When GaAlAsSb(100) (Pmm2) (18.8 Å film) is calculated with TASK, the electron affinity is 3.59 eV.
We ran r²SCAN on Zr substituting for Ta in TiTaCo2Al4 (P4mm) (1 in 4) and found that its DOS within ~0.4 eV of E<sub>F</sub> is 0.641 states/eV per atom.